Simulation summary

compound & space group & system & method & result \\
\hline
Sr₂HfO₄ & Pbam & calcium dopant on a strontium site (Ca_Sr), sublattice concentration 1/8 & GGA-PBE & cell parameter a 6.045 Å; cell parameter along the b axis 10.30 Å; length of lattice vector c 3.359 Å; mean dopant-site bond length (CN = 7) 2.529 Å; relative variation of the volume per atom -1.355 % \\
Si2N2O & Cmc21 & Al substituting for Si, 1 in 12 & GGA-PBE & cell parameter a 9.036 Å; cell parameter along the b axis 5.573 Å; length of lattice vector c 4.936 Å; mean dopant-site bond length (CN = 4) 1.824 Å; relative variation of the volume per atom 2.075 % \\
CoFe & R3̄m & zinc dopant on an iron site (Zn_Fe), sublattice concentration 1/16 & GGA-PBE & cell parameter a 2.534 Å; length of lattice vector c 12.26 Å; mean dopant-site bond length (CN = 12) 2.537 Å; relative variation of the volume per atom 0.229 % \\
In₆Al & C2/m & - & GGA-PBE & cell parameter a 11.66 Å; cell parameter along the b axis 3.331 Å; length of lattice vector c 9.406 Å; D_calc 6.510 g/cm3; mean nearest-neighbour distance 3.162 Å; interaxial angle β in the conventional cell 91.15 degrees \\
PbSiGe2 & P3m1 & - & GGA-PBEsol & cell parameter a 4.137 Å; length of lattice vector c 6.971 Å; D_calc 6.115 g/cm3; mean nearest-neighbour distance 2.483 Å; closest atom–atom distance 2.398 Å \\
HfTi₂N₃ & P2/m & - & GGA-PBE & cell parameter a 5.349 Å; cell parameter along the b axis 3.091 Å; length of lattice vector c 7.550 Å \\
ordered In₀.₅Ga₀.₅Sb & Cm & - & r²SCAN & cell parameter a 6.569 Å; cell parameter along the b axis 5.559 Å; length of lattice vector c 11.20 Å \\
HgZnSe2 & P3m1 & - & r²SCAN & cell parameter a 4.172 Å; length of lattice vector c 13.85 Å \\
BiSb3Se3Te3 & Cm & - & PBE+D3(BJ) & cell parameter a 7.241 Å; cell parameter along the b axis 4.181 Å; length of lattice vector c 19.47 Å \\
2H-CuAlO2 & P63/mmc & Ga substituting for Al, under -1% of biaxial strain in the (0001) plane, 1 in 8 & GGA-PBEsol & cell parameter a 2.821 Å; length of lattice vector c 11.36 Å; mean dopant-site bond length (CN = 6) 1.953 Å; relative variation of the volume per atom 0.370 % \\
PtSSe & P-3m1 & Bi substituting for Pt, 1 in 8 & PBE+D3(BJ) & cell parameter a 3.715 Å; length of lattice vector c 9.645 Å; mean dopant-site bond length (CN = 6) 2.736 Å; relative variation of the volume per atom 3.726 % \\
WVSe₂Te₂ & P6̄m2 & iodine dopant on a tellurium site (I_Te), sublattice concentration 1/8 & rVV10 & cell parameter a 3.479 Å; length of lattice vector c 13.63 Å; mean dopant-site bond length (CN = 3) 2.730 Å; relative variation of the volume per atom 0.039 % \\